PBEsol ΔSCF on r2SCAN+rVV10 geometries run on clean Ru(0001), Ru atom (bonded to 5 O, and to 2 Ru of the surface) of intact adsorbed Ru(acac)3, coverage 0.63 per nm² (remark: its lab check passed, but had no case like this; partly dissociated, with a bond stretched by over 18%; less sure for a transition metal in a compound) finished: BE(Ru 3d5/2) relative to the Fermi edge with single-line experimental calibration = 280.54 eV, Ru 3d5/2 binding energy shift relative to the substrate peak = 0.54 eV